First-principles data

* monoclinic Ca2CdO2I2 (#12): r2SCAN mean distance from the Cd site to its 2 nearest neighbours 2.097 Å